Calculations on Y2W2O9 in P21/c with r2SCAN yield a formation energy of -3.0 eV per atom.
Calculations on IrGdSi in Pnma with r2SCAN yield a formation energy of -1.1 eV per atom.